We ran DFT (PBEsol) on In2Al2P2AsSb (Pm, monoclinic) and found that its electron effective mass m* is 0.08 mₑ.

When Co substituting for Au in Ni7Au (Fm-3m) (1 in 4) is calculated with DFT (r2SCAN), the average DOS within approximately ±0.4 eV of the Fermi level is 1.129 states/eV per atom and the maximum local spin moment is 2.044 Bohr magnetons.